Computed values

According to rev-vdW-DF2, solid Ho(C12H19N2)3 (C12H19N2 has SMILES CC(C)N=C(C#CC1CC1)[N-]C(C)C) (molecular crystal in P-1 with Z = 2 in the primitive cell, ordered approximant of a disordered structure) has a d_avg(Ho–N) of 2.361 Å, a shortest intermolecular d(C···H) of 2.67 Å, a closest intermolecular H···H contact of 2.14 Å and a closest intermolecular C···C contact of 3.44 Å.